PBEsol predicts that the densely packed steps that alternate between A and B on the (0001) facet of Ti in P63/mmc (unreconstructed, one layer high, from the vicinal (01-19) surface with terraces 11.3 Å wide, with two sorts of step in turn, for the Ti atom with 10 neighbours within 3.41 Å) has a displacement u⊥ from the bulk lattice site (normal to the vicinal plane, positive outwards) of -0.07 angstrom, a mean signed deviation of bond lengths from their bulk values of -1.2 % and a mean energy of the filled d states (EF set to zero) of -1.14 eV.
HSE06 on r2SCAN+rVV10 geometries gives a free-standing (001) film of 6 cation layers cut from tetragonal (P42/nmc) Hf0.5Zr0.5O2 (indexed on a 3.6 × 3.6 × 5.2 Å cell, Hf and Zr in alternate planes, with 4 H2O taken up on each face per 26 Å² cell) (remark: this method missed its lab check; it may have no barrier to the lower form; some molecules are loosely bound and turn easily; sensitive to the arrangement of H; only metastable; the k-mesh can miss a band edge) a depth of the bulk valence band maximum below the higher of the two surface vacuum levels of 8.32 eV and a bulk-based ionization potential (IP) of the surface with lower E_vac of 8.24 eV.
PBEsol gives wurtzite AlN with hafnium substituted on 6.25% of cation sites and a compensating cation-vacancy concentration of 2.08% of cation sites ((0001) film at -2% biaxial strain, one quasi-random Al44Hf3N48 cell, uniform polarization reversal through the layered hexagonal structure) (remark: the same calculation in r2SCAN+rVV10 missed its lab check; real films switch at far lower fields) an intrinsic coercive field from the maximum slope of the switching path, forward of 36.3 MV/cm and an intrinsic coercive field from the maximum slope of the switching path, backward of 36.2 MV/cm.
optB88-vdW//rev-vdW-DF2 predicts that Ru(C6H6)(chd) adsorbed on Ru(10-15) precovered with 5.9 O per nm² (1.69 nm² cell, chd: 1,3-cyclohexadiene) (remark: the same calculation in rev-vdW-DF2 missed its lab check on clean surfaces; the layer rearranges into a higher form than its reference, and a lower one may exist; an adsorbate's ring lies on the surface, and has nearly left its metal; an adsorbed state may be short-lived; the search may have missed a lower arrangement of the layer) has a ΔΔE_ads vs. clean surface (positive = weaker binding) of 0.60 eV.